{"compound": "ZrI2", "space_group": "P63/mmc", "method": "HSE06+D3", "net moment [μB per atom]": 0.00}
{"compound": "La2Ti2O7", "space_group": "P21", "method": "DFT-r2SCAN", "net moment [μB per atom]": 0.00}
{"compound": "Sc2CaO3", "space_group": "Immm", "method": "DFT-r2SCAN", "net moment [μB per atom]": 0.00}
{"compound": "GaVO2(OH)2", "space_group": "C2/m", "method": "r²SCAN+rVV10", "net moment [μB per atom]": 0.00}